DFT results

GaAl₂As₃ (Pmn2₁, #31) / PET-OMat-S (machine-learned potential) / lowest optical phonon at the zone centre (negative if imaginary): 60.24 cm⁻¹ / mean lattice thermal conductivity at 300 K: 29.95 W/(m K) / mean lattice thermal conductivity at 300 K with a single isotope of each element: 30.20 W/(m K)